Computed values

[DFT-PBEsol] monoclinic Cu3AlGa2O6 [C2/m, No. 12]: mean distance from the Cu site to its 2 nearest neighbours = 1.844 Å
[DFT (r2SCAN)] monoclinic RbCuSeTe2 [C2/c, No. 15]: mean distance from the Cu site to its 2 nearest neighbours = 2.563 Å